tetragonal ordered AlSb0.5As0.5 (P-4m2, No. 115), H in an interstitial position (H_i), ordered alloy
functional: r2SCAN+rVV10
dNN(H–As) at q = +1: 1.52 Å
dNN(H–Al) at q = -1: 1.77 Å